Relaxed structures from a DFT study of S on C's site at the 30° Shockley partial in C (Fd-3m)

They can include metastable forms and reference structures, such as a clean host or a free molecule. Learned potentials proposed many of the starting structures, and made any amorphous part.

The defect in the dipole's cell (C575S, charge +2), relaxed in r2SCAN:
576
Lattice="13.4648 -12.3769 0.6472 12.7765 12.3769 -0.4994 0 0 10.0687" pbc="T T T"
C 7.859 4.349 -0.157
C 7.862 5.909 -0.169
C 10.814 3.852 -0.056
C 16.619 4.386 -0.077
C 12.258 5.91 -0.052
C 16.61 5.917 -0.087
C 9.333 6.426 -0.106
C 18.055 6.435 -0.129
C 9.35 7.979 -0.082
C 9.402 1.782 -0.023
C 13.773 1.803 0.01
C 10.848 2.31 -0.017
C 15.208 2.325 -0.012
C 15.18 3.864 -0.045
C 12.268 4.368 -0.044
C 13.712 6.423 -0.048
C 13.722 7.962 -0.033
C 10.825 8.487 -0.037
C 15.172 8.472 -0.043
C 10.871 10.031 0.02
C 15.195 10.011 -0.006
C 12.339 10.549 0.038
C 8.115 -0.292 0.133
C 12.395 -0.26 0.084
C 9.507 0.238 0.076
C 8.141 -1.853 0.206
C 16.82 -1.782 0.18
C 18.376 -4.366 0.312
C 6.736 -3.94 0.311
C 6.734 -2.454 0.303
C 5.28 -4.427 0.374
C 19.852 -3.839 0.388
C 19.862 -2.26 0.403
C 3.852 -1.859 0.469
C 21.388 -1.759 0.621
C 3.885 -0.281 0.561
C 2.504 0.252 0.625
C 2.628 1.816 0.743
C 25.883 -0.26 0.767
C 24.466 0.272 0.806
C 4.129 2.316 0.805
C 21.508 -0.209 0.876
C 4.16 3.862 0.865
C 21.669 2.395 0.995
C 21.683 3.917 1.009
C 5.643 4.355 0.979
C 7.122 6.44 1.048
C 20.231 1.911 1.115
C 8.609 3.84 1.141
C 18.787 4.416 1.11
C 18.782 5.935 1.106
C 6.025 -0.436 1.202
C 7.182 1.744 1.155
C 15.945 1.817 1.247
C 8.639 2.293 1.188
C 17.372 2.349 1.203
C 13.003 3.856 1.224
C 17.35 3.884 1.17
C 10.071 4.364 1.18
C 14.449 4.373 1.214
C 10.065 5.912 1.171
C 14.439 5.91 1.205
C 11.529 6.425 1.202
C 15.885 6.425 1.185
C 11.543 7.969 1.222
C 15.89 7.956 1.195
C 13.005 8.481 1.237
C 14.572 -0.253 1.332
C 18.891 -0.199 1.318
C 11.656 0.253 1.333
C 16.002 0.274 1.306
C 11.592 1.796 1.266
C 13.034 2.315 1.258
C 13.04 10.024 1.282
C 14.496 10.539 1.282
C 11.752 -10.537 1.388
C 13.208 -10.025 1.388
C 13.239 -8.482 1.431
C 14.701 -7.974 1.447
C 13.231 -3.858 1.441
C 13.194 -2.316 1.407
C 10.286 -1.814 1.417
C 14.634 -1.797 1.4
C 10.226 -0.271 1.36
C 7.346 0.203 1.351
C 10.351 -7.955 1.471
C 10.353 -6.424 1.48
C 14.71 -6.43 1.465
C 11.8 -5.911 1.46
C 16.174 -5.92 1.497
C 11.786 -4.373 1.451
C 16.163 -4.372 1.486
C 8.885 -3.88 1.496
C 17.626 -3.85 1.528
C 8.86 -2.343 1.464
C 17.592 -2.301 1.481
C 19.051 -1.747 1.527
C 20.214 0.438 1.466
C 19.117 -6.455 1.622
C 7.456 -5.933 1.559
C 7.45 -4.414 1.556
C 6.009 -1.908 1.55
C 20.6 -4.37 1.693
C 4.558 -3.915 1.657
C 4.573 -2.392 1.672
C 22.082 -3.869 1.805
C 4.737 0.213 1.795
C 22.119 -2.321 1.87
C 23.62 -1.816 1.928
C 1.785 -0.27 1.866
C 0.367 0.261 1.903
C 23.742 -0.251 2.044
C 22.36 0.283 2.109
C 4.864 1.765 2.06
C 22.391 1.861 2.198
C 6.385 2.246 2.304
C 6.385 3.821 2.287
C 20.959 4.429 2.292
C 7.858 5.916 2.342
C 19.503 2.456 2.362
C 19.503 3.942 2.353
C 7.859 4.352 2.358
C 16.621 4.387 2.44
C 16.612 5.918 2.43
C 9.33 6.43 2.41
C 18.057 6.434 2.388
C 9.344 7.984 2.431
C 18.117 0.296 2.529
C 9.393 1.781 2.496
C 13.776 1.803 2.527
C 18.094 1.857 2.458
C 10.845 2.308 2.501
C 15.211 2.325 2.504
C 10.812 3.851 2.461
C 15.181 3.864 2.472
C 12.267 4.368 2.473
C 12.258 5.91 2.465
C 13.713 6.424 2.468
C 13.724 7.964 2.484
C 10.819 8.489 2.48
C 15.177 8.475 2.474
C 10.857 10.033 2.532
C 15.208 10.016 2.509
C 13.914 -10.548 2.633
C 12.401 -0.259 2.6
C 16.724 -0.237 2.587
C 9.468 0.24 2.606
C 13.833 0.261 2.579
C 12.329 10.548 2.556
C 11.05 -10.01 2.673
C 15.386 -10.035 2.656
C 11.07 -8.472 2.709
C 15.423 -8.492 2.706
C 12.521 -7.964 2.7
C 12.527 -6.424 2.714
C 13.98 -5.913 2.718
C 9.616 -4.385 2.742
C 13.967 -4.372 2.709
C 11.055 -3.863 2.709
C 15.419 -3.857 2.72
C 11.022 -2.324 2.677
C 15.38 -2.314 2.68
C 8.118 -1.834 2.727
C 12.456 -1.803 2.653
C 16.825 -1.785 2.685
C 8.024 -0.301 2.661
C 16.898 -7.99 2.755
C 8.183 -6.433 2.794
C 16.909 -6.438 2.774
C 9.628 -5.915 2.752
C 18.38 -5.927 2.841
C 18.378 -4.364 2.823
C 6.716 -3.897 2.833
C 6.701 -2.353 2.824
C 5.278 -4.418 2.892
C 19.855 -3.834 2.894
C 19.861 -2.264 2.871
C 3.887 -1.858 2.983
C 21.399 -1.775 3.115
C 3.99 -0.301 3.065
C 2.552 0.247 3.124
C 20.27 0.435 3.173
C 25.87 -0.26 3.294
C 21.583 -0.219 3.323
C 24.451 0.271 3.33
C 2.64 1.811 3.254
C 4.134 2.308 3.317
C 4.163 3.859 3.378
C 20.256 1.907 3.538
C 21.678 2.401 3.491
C 21.687 3.92 3.52
C 5.644 4.354 3.493
C 18.787 4.417 3.636
C 18.782 5.935 3.631
C 7.121 6.441 3.562
C 7.16 1.737 3.682
C 8.632 2.287 3.706
C 17.37 2.35 3.72
C 8.605 3.836 3.656
C 13.003 3.856 3.741
C 17.349 3.885 3.691
C 10.07 4.362 3.697
C 14.449 4.373 3.731
C 10.065 5.911 3.685
C 14.438 5.91 3.722
C 11.529 6.424 3.717
C 15.884 6.424 3.702
C 11.543 7.968 3.735
C 15.888 7.954 3.714
C 18.965 -0.196 3.755
C 11.659 0.253 3.841
C 15.994 0.273 3.826
C 11.594 1.796 3.781
C 15.944 1.817 3.768
C 13.035 2.316 3.774
C 13.006 8.48 3.752
C 13.042 10.024 3.793
C 14.499 10.539 3.793
C 11.747 -10.538 3.907
C 13.206 -10.024 3.907
C 13.238 -8.482 3.948
C 13.193 -2.316 3.923
C 10.287 -1.814 3.929
C 14.632 -1.797 3.913
C 10.233 -0.27 3.867
C 14.568 -0.253 3.854
C 7.27 0.201 3.936
C 10.352 -7.953 3.986
C 14.701 -7.973 3.964
C 10.354 -6.423 3.997
C 14.71 -6.429 3.982
C 11.8 -5.91 3.978
C 16.174 -5.919 4.013
C 11.786 -4.373 3.968
C 16.163 -4.37 4
C 8.886 -3.881 4.007
C 13.23 -3.858 3.957
C 17.628 -3.846 4.036
C 8.861 -2.344 3.975
C 17.595 -2.294 3.982
C 19.066 -1.736 3.993
C 19.117 -6.456 4.135
C 7.456 -5.933 4.069
C 7.45 -4.415 4.063
C 20.596 -4.367 4.202
C 4.554 -3.918 4.18
C 4.563 -2.399 4.209
C 5.983 -1.905 4.161
C 22.078 -3.866 4.323
C 22.111 -2.315 4.382
C 23.607 -1.812 4.447
C 1.796 -0.271 4.371
C 4.658 0.219 4.378
C 0.377 0.261 4.407
C 5.97 -0.433 4.525
C 23.695 -0.247 4.576
C 22.256 0.303 4.632
C 4.843 1.774 4.588
C 22.357 1.86 4.716
C 6.378 2.256 4.824
C 6.381 3.823 4.804
C 20.962 4.42 4.807
C 19.536 2.355 4.872
C 19.522 3.9 4.866
C 7.859 4.348 4.873
C 7.862 5.907 4.853
C 16.61 5.917 4.948
C 9.332 6.426 4.925
C 18.055 6.435 4.905
C 9.349 7.98 4.942
C 18.197 0.32 5.017
C 9.402 1.782 5.01
C 13.773 1.803 5.044
C 18.114 1.845 4.965
C 10.848 2.31 5.017
C 15.208 2.325 5.02
C 10.814 3.852 4.978
C 15.18 3.864 4.989
C 12.268 4.368 4.99
C 16.619 4.386 4.957
C 12.258 5.91 4.981
C 13.712 6.423 4.986
C 13.722 7.962 5.001
C 10.824 8.487 4.993
C 15.172 8.472 4.991
C 10.869 10.031 5.04
C 15.195 10.011 5.028
C 13.918 -10.548 5.146
C 12.395 -0.26 5.118
C 16.756 -0.235 5.084
C 9.507 0.238 5.11
C 13.826 0.26 5.097
C 12.338 10.548 5.067
C 11.037 -10.015 5.191
C 15.389 -10.036 5.171
C 11.065 -8.474 5.226
C 15.424 -8.493 5.221
C 12.519 -7.966 5.217
C 12.525 -6.425 5.231
C 13.98 -5.914 5.235
C 13.966 -4.372 5.225
C 11.053 -3.863 5.227
C 15.42 -3.856 5.235
C 11.02 -2.323 5.194
C 15.376 -2.311 5.191
C 8.141 -1.853 5.24
C 12.454 -1.803 5.171
C 16.817 -1.778 5.181
C 8.115 -0.292 5.168
C 16.898 -7.992 5.271
C 8.181 -6.432 5.311
C 16.908 -6.439 5.289
C 9.626 -5.916 5.269
C 9.614 -4.384 5.259
C 18.373 -4.366 5.335
C 6.736 -3.94 5.346
C 6.734 -2.454 5.337
C 19.844 -2.25 5.349
C 18.379 -5.931 5.355
C 5.28 -4.427 5.408
C 19.845 -3.837 5.402
C 3.852 -1.859 5.503
C 21.381 -1.76 5.639
C 3.885 -0.281 5.595
C 2.504 0.251 5.659
C 25.883 -0.26 5.798
C 24.465 0.272 5.833
C 2.628 1.815 5.777
C 4.129 2.315 5.839
C 21.507 -0.21 5.903
C 4.159 3.86 5.898
C 21.669 2.395 6.025
C 21.682 3.917 6.042
C 5.642 4.351 6.011
C 20.232 1.911 6.148
C 18.788 4.415 6.143
C 18.782 5.934 6.14
C 7.127 6.42 6.072
C 6.025 -0.436 6.236
C 7.182 1.744 6.189
C 8.639 2.293 6.222
C 17.372 2.348 6.233
C 8.609 3.839 6.173
C 17.351 3.883 6.203
C 10.072 4.363 6.214
C 14.449 4.373 6.248
C 10.066 5.911 6.203
C 14.439 5.91 6.239
C 11.53 6.424 6.235
C 15.885 6.424 6.219
C 15.89 7.956 6.229
C 18.872 -0.169 6.318
C 16.001 0.274 6.335
C 11.592 1.796 6.3
C 15.945 1.817 6.28
C 13.035 2.315 6.292
C 13.003 3.856 6.259
C 11.544 7.969 6.253
C 13.005 8.481 6.27
C 13.041 10.024 6.313
C 14.496 10.539 6.315
C 11.752 -10.537 6.419
C 13.208 -10.025 6.421
C 13.194 -2.316 6.44
C 14.635 -1.796 6.43
C 18.954 -1.688 6.391
C 10.226 -0.271 6.394
C 14.572 -0.252 6.364
C 7.346 0.203 6.386
C 11.656 0.253 6.367
C 13.239 -8.482 6.464
C 10.351 -7.955 6.505
C 14.701 -7.974 6.481
C 10.353 -6.424 6.514
C 14.709 -6.43 6.499
C 11.8 -5.911 6.494
C 16.173 -5.922 6.529
C 11.786 -4.373 6.485
C 16.159 -4.373 6.518
C 8.886 -3.88 6.53
C 13.231 -3.857 6.474
C 17.621 -3.854 6.549
C 8.86 -2.343 6.498
C 17.555 -2.299 6.49
C 10.286 -1.814 6.452
C 20.216 0.435 6.483
C 7.456 -5.933 6.594
C 7.45 -4.414 6.59
C 6.009 -1.908 6.585
C 19.115 -6.462 6.65
C 20.612 -4.401 6.701
C 4.558 -3.915 6.692
C 4.573 -2.392 6.707
C 22.094 -3.878 6.839
C 4.737 0.213 6.829
C 22.154 -2.323 6.885
C 1.785 -0.27 6.899
C 0.367 0.261 6.936
C 23.642 -1.815 6.951
C 23.748 -0.247 7.073
C 22.369 0.296 7.134
C 4.864 1.764 7.094
C 22.394 1.867 7.229
C 6.385 2.245 7.339
C 6.385 3.819 7.321
C 20.959 4.428 7.326
C 19.504 2.454 7.396
C 19.503 3.941 7.388
C 7.86 4.347 7.393
C 7.863 5.908 7.377
C 9.333 6.425 7.445
C 18.057 6.434 7.423
C 9.393 1.781 7.531
C 18.093 1.86 7.492
C 10.845 2.308 7.536
C 15.211 2.324 7.538
C 10.813 3.851 7.496
C 15.182 3.863 7.506
C 12.267 4.368 7.507
C 16.622 4.385 7.474
C 12.259 5.91 7.499
C 16.612 5.917 7.465
C 13.713 6.424 7.503
C 9.352 7.979 7.466
C 13.724 7.964 7.518
C 10.825 8.488 7.515
C 15.177 8.475 7.508
C 15.208 10.016 7.543
C 12.402 -0.259 7.634
C 16.719 -0.233 7.621
C 9.468 0.24 7.641
C 13.834 0.26 7.614
C 18.109 0.302 7.56
C 13.776 1.803 7.561
C 10.868 10.033 7.567
C 12.335 10.548 7.59
C 13.913 -10.548 7.666
C 11.053 -10.008 7.706
C 15.386 -10.036 7.69
C 11.071 -8.47 7.743
C 15.421 -8.494 7.741
C 12.522 -7.963 7.734
C 12.526 -6.424 7.749
C 13.966 -4.372 7.743
C 11.055 -3.863 7.744
C 11.023 -2.324 7.711
C 15.376 -2.313 7.715
C 12.457 -1.803 7.688
C 16.817 -1.777 7.718
C 8.024 -0.3 7.695
C 16.896 -7.994 7.79
C 8.183 -6.433 7.829
C 16.903 -6.444 7.808
C 9.628 -5.915 7.786
C 13.98 -5.913 7.752
C 9.616 -4.385 7.776
C 15.419 -3.857 7.755
C 8.118 -1.834 7.762
C 18.374 -5.946 7.875
C 5.277 -4.418 7.926
C 18.354 -4.388 7.857
C 19.862 -3.98 7.931
C 6.717 -3.897 7.867
C 6.701 -2.353 7.858
S 19.884 -2.236 7.885
C 3.887 -1.858 8.017
C 3.99 -0.301 8.1
C 21.568 -1.723 8.187
C 2.551 0.247 8.159
C 20.275 0.431 8.214
C 25.873 -0.26 8.328
C 2.64 1.811 8.289
C 21.619 -0.187 8.369
C 24.455 0.274 8.365
C 4.134 2.307 8.352
C 4.162 3.858 8.413
C 21.681 2.401 8.527
C 5.644 4.35 8.529
C 20.257 1.907 8.574
C 21.687 3.92 8.555
C 7.127 6.423 8.605
C 7.16 1.737 8.717
C 8.632 2.287 8.742
C 8.605 3.837 8.693
C 17.35 3.884 8.727
C 10.071 4.361 8.732
C 18.787 4.416 8.671
C 10.066 5.909 8.722
C 18.782 5.935 8.665
C 15.884 6.423 8.737
C 15.888 7.954 8.748
C 18.951 -0.168 8.809
C 11.594 1.796 8.816
C 15.944 1.817 8.804
C 13.035 2.315 8.808
C 17.371 2.348 8.759
C 13.003 3.856 8.775
C 14.449 4.373 8.765
C 14.438 5.91 8.756
C 11.53 6.423 8.753
C 11.545 7.968 8.772
C 13.007 8.48 8.787
C 13.043 10.023 8.829
C 14.499 10.539 8.829
C 11.749 -10.536 8.942
C 13.207 -10.024 8.942
C 10.233 -0.27 8.902
C 14.568 -0.253 8.891
C 11.66 0.253 8.876
C 15.994 0.273 8.866
C 13.238 -8.482 8.983
C 10.353 -7.953 9.021
C 14.701 -7.973 8.999
C 10.354 -6.423 9.032
C 14.709 -6.429 9.017
C 11.8 -5.91 9.012
C 16.173 -5.921 9.049
C 11.786 -4.373 9.003
C 16.16 -4.372 9.038
C 8.886 -3.881 9.041
C 13.231 -3.858 8.993
C 8.861 -2.344 9.01
C 13.194 -2.316 8.959
C 17.562 -2.297 9.039
C 10.288 -1.814 8.963
C 14.633 -1.797 8.952
C 7.27 0.201 8.97
C 7.456 -5.934 9.103
C 7.45 -4.415 9.097
C 17.626 -3.853 9.083
C 19.116 -6.462 9.175
C 4.554 -3.918 9.214
C 4.563 -2.399 9.243
C 5.983 -1.905 9.195
C 18.997 -1.697 9.165
C 20.611 -4.392 9.266
C 22.092 -3.873 9.362
C 1.796 -0.271 9.406
C 4.658 0.219 9.412
C 0.378 0.261 9.443
C 22.151 -2.316 9.455
C 23.633 -1.809 9.495
C 5.97 -0.433 9.559
C 23.706 -0.242 9.617
C 4.843 1.774 9.623
C 22.269 0.314 9.682
C 22.361 1.866 9.756
C 6.382 3.823 9.841
C 20.962 4.42 9.843
C 6.378 2.256 9.86
C 19.536 2.355 9.912
C 19.522 3.9 9.901
C 18.114 1.844 10.01
C 16.757 -0.237 10.129
C 13.827 0.26 10.133
C 18.198 0.316 10.085
C 13.918 -10.548 10.181
C 11.04 -10.013 10.228
C 15.389 -10.036 10.205
C 11.02 -2.323 10.229
C 15.377 -2.312 10.235
C 12.454 -1.803 10.206
C 11.066 -8.473 10.262
C 15.424 -8.493 10.256
C 12.52 -7.965 10.252
C 16.898 -7.992 10.306
C 8.181 -6.433 10.346
C 12.526 -6.425 10.266
C 16.908 -6.439 10.326
C 9.626 -5.916 10.304
C 13.98 -5.914 10.27
C 9.614 -4.384 10.293
C 13.966 -4.372 10.261
C 11.053 -3.863 10.261
C 15.42 -3.856 10.274
C 18.38 -5.931 10.394
